With PBE+D3(BJ), we obtain for a P dopant on a S site (P_S) (site 3 of 4) in monoclinic WMo3S4Te4 in Pm, no. 6 (dopant: P, 12.5%) (remark: doubtful: the average over energy may be far from the value at the Fermi level itself, and can even change the other way) a density of states within about 0.4 eV of the Fermi level of 0.342 states/eV per atom.
With PBEsol, we obtain for a neutral Al interstitial in WAl12 in Im-3 (26-atom cell) a density of states within about 0.4 eV of the Fermi level of 0.302 states/eV per atom.
Calculations on monoclinic Ti3Mo3Al11Ga intermetallic in Cm, no. 8 (distant pair) with r2SCAN (remark: doubtful: the cells may differ in a second way, such as a distortion that only some of them made, so their differences needn't come from the stated change) yield a density of states within about 0.4 eV of the Fermi level of 0.565 states/eV per atom.
With RPBE, we obtain for neutral N on the C site (N_C) in rhombohedral TiTaCN in R3m, no. 160 (supercell size: 28 atoms) a density of states within about 0.4 eV of the Fermi level of 0.347 states/eV per atom.
Calculations on a neutral Nb vacancy (site 5 of 5) in Nb5C2N3 in Cm (30-atom cell) with r2SCAN yield a density of states within about 0.4 eV of the Fermi level of 0.384 states/eV per atom.
Calculations on a neutral missing Ag atom (V_Ag) (site 1 of 2) in tetragonal Ag6InSn intermetallic in P4/mmm, no. 123 (supercell size: 32 atoms) with PBEsol yield a density of states within about 0.4 eV of the Fermi level of 0.324 states/eV per atom.
With r2SCAN, we obtain for a neutral Ga interstitial in Ga2AsSb in P3m1 (36-atom cell) a density of states within about 0.4 eV of the Fermi level of 0.180 states/eV per atom.
With PBEsol, we obtain for γ-MoC a density of states within about 0.4 eV of the Fermi level of 0.222 states/eV per atom.
Calculations on an As dopant on a Si site (As_Si) (5-fold site) in tetragonal lanthanum iridium silicide (LaIrSi3) in I4mm, no. 107 (on 1 of 15 sublattice sites) with r2SCAN yield a density of states within about 0.4 eV of the Fermi level of 0.293 states/eV per atom.
Calculations on neutral S on the Se site (S_Se) (site 2 of 2) in trigonal Pt2SSe2Te in P3m1, no. 156 (supercell size: 24 atoms) with r2SCAN yield a density of states within about 0.4 eV of the Fermi level of 0.244 states/eV per atom.
With LDA, we obtain for orthorhombic CrGe2S3 in Immm, no. 71 a density of states within about 0.4 eV of the Fermi level of 0.270 states/eV per atom, a spin polarisation near the Fermi level of 90.54 % and a largest spin moment on one atom of 3.881 μB.
Calculations on monoclinic nickel aluminum bismuth antimonide (Ni8Al4BiSb3) in Cm, no. 8 with LDA yield a density of states within about 0.4 eV of the Fermi level of 0.389 states/eV per atom and an energy of mixing from Ni2AlBi and Ni2AlSb in the Pmn21 structure of 7.950 meV/atom.
Calculations on neutral Si on the Ge site (Si_Ge) (3-fold site) in trigonal SnSi5C4Ge2 in P3m1, no. 156 (supercell size: 36 atoms) with PBE yield a density of states within about 0.4 eV of the Fermi level of 0.161 states/eV per atom.
Calculations on a Pb dopant on a Ti site (Pb_Ti) in tetragonal TiZrCN in P4/mmm, no. 123 (on 1 of 8 sublattice sites) with r2SCAN yield a density of states within about 0.4 eV of the Fermi level of 0.302 states/eV per atom.
Calculations on orthorhombic Rh2Co3CuNi2 intermetallic in Fmm2, no. 42 with PBE yield a density of states within about 0.4 eV of the Fermi level of 1.232 states/eV per atom, a spin polarisation near the Fermi level of -49.73 %, a largest spin moment on one atom of 1.890 μB and an energy of mixing from RhCo2Ni and RhCu2Ni in the Pmm2 structure of 43.45 meV/atom.
Calculations on monoclinic tin germanide (SnGe15) in Cm, no. 8 with GFN1-xTB (tight binding) yield a density of states within about 0.4 eV of the Fermi level of 0.094 states/eV per atom.
Calculations on a neutral missing Y atom (V_Y) in cubic Y3ScCu4 intermetallic in Im-3m, no. 229 (supercell size: 32 atoms) with r2SCAN yield a density of states within about 0.4 eV of the Fermi level of 0.682 states/eV per atom.
With PBEsol, we obtain for hexagonal titanium phosphide (TiP) in P63/mmc, no. 194 a density of states within about 0.4 eV of the Fermi level of 0.402 states/eV per atom.
With r2SCAN+rVV10, we obtain for an In dopant on a Mg site (In_Mg) (next to 10 Mg and 2 Sb) in orthorhombic magnesium copper antimonide (Mg6CuSb) in Amm2, no. 38 (dopant: In, 2.08%) a density of states within about 0.4 eV of the Fermi level of 0.329 states/eV per atom.
Calculations on cubic Laves phase ThIr2 with r2SCAN yield a density of states within about 0.4 eV of the Fermi level of 0.791 states/eV per atom.
With PBEsol, we obtain for neutral Ge on the Si site (Ge_Si) (site 2 of 3) in monoclinic Si3C2Ge in P21, no. 4 (supercell size: 24 atoms) a density of states within about 0.4 eV of the Fermi level of 0.177 states/eV per atom.
With PBE, we obtain for a neutral Mo-on-Ta antisite in TaWMoN3 in R3 (24-atom cell) a density of states within about 0.4 eV of the Fermi level of 0.493 states/eV per atom.
Calculations on monoclinic ruthenium cobalt nickel silicide (RuCo2NiSi8) in P2/m, no. 10 with PBE yield a density of states within about 0.4 eV of the Fermi level of 0.360 states/eV per atom.
Calculations on trigonal W2Ti2C3Si in P-3m1, no. 164 with PBEsol yield a density of states within about 0.4 eV of the Fermi level of 0.400 states/eV per atom.